Calculated properties

rev-vdW-DF2 predicts that CH3CH2CH3 adsorbed on Si-terminated ZrSi2(021) (axes c < a < b) has an internal C-C bond length of the adsorbate of 1.52 angstrom.

r2SCAN predicts that the FCC Rh (111)/BCC Ta (110) (2 atomic layers)/FCC Rh (111) stack (films in order from the bottom, supercell of 11/9/11 surface cells, strained ≤ 0.4% to match, close-packed rows of each film at 5° then 5° to those of the film below, no misorientation between the two leads) (remark: an idealized interface) has an interfacial separation between Ta and the overlying Rh of 2.20 angstrom and a shortest interatomic distance between the Ta layer and the Rh above it of 2.58 angstrom.

harmonic transition-state theory on r2SCAN+rVV10//rev-vdW-DF2 predicts that the reaction Al(hfac)I2* → AlI2* + hfac* on Al-terminated θ-CuAl2(001) (hfac: hexafluoroacetylacetonate) (remark: the same calculation in rev-vdW-DF2 missed its lab check on barriers) has a base-10 logarithm of the reactive sticking coefficient at 300 °C of 0.0.

ωB97M-V//ωB97X-D3(BJ) predicts that the electron-impact fragmentation of CHCl2Br gas into the cation CCl2Br⁺ and the atomic anion H⁻ (remark: not checked against measurements) has a thermochemical onset at 0 K of 11.10 eV.

DD-PBE0 on HSE06 geometries gives interstitial C in wurtzite AlN in P63mc (charge +1, spin 1/2, about Cs symmetry, nucleus: Al with 4 N at 1.85 to 1.91 Å, 1.91 Å from the atom with the most spin) (remark: the isotropic part lacks core polarization) an isotropic hyperfine parameter a for ²⁷Al of -5.74 MHz and a ²⁷Al anisotropic hyperfine constant b (A∥ = a + 2b) of -0.70 MHz.

r2SCAN gives the 4H polytype of SiC (P6₃mc) in which tellurium occupies 1.56% of the silicon sites (7.6×10²⁰ dopants per cm³) (charge-neutral periodic doping, hexagonal site bonded to 4 carbon atoms, cell fixed to the undoped r2SCAN lattice, dopant site symmetry 3m, no spin-orbit interaction) (remark: not checked against measurements; another form is close in energy, and other methods may prefer it) a doping-induced shift of the lowest level of the split conduction band edge of -1.063 eV, an unfolded spectral weight of the lowest component of the split conduction band minimum of 9 %, a ΔE of the second-lowest split CBM level (doped minus undoped) of -0.038 eV, a spectral weight of the second-lowest sublevel of the split CBM of 65 %, a dopant-induced energy shift of the third-lowest level arising from conduction-band-edge splitting of 0.046 eV and a spectral weight of the third-lowest level into which the conduction band edge splits of 19 %.

ωB97M(2) with measured sublimation enthalpies and rev-vdW-DF2's formation energy of the solid predicts that the reaction CoCp(CO)2(g) + SiHCl3(g) + 3/2 H2(g) → CoSi(s) + CpH(g) + 2 CO(g) + 3 HCl(g) (remark: the same calculation in ωB97M-V missed its lab check) has a ΔH_r at 298 K of 3.97 eV.

rev-vdW-DF2 gives Hf(NH2) on the Hf/N-terminated (100) surface of HfN (remark: this method missed its lab check) a formation energy relative to Hf(s), NH3(g) and H2(g) of 0.14 eV.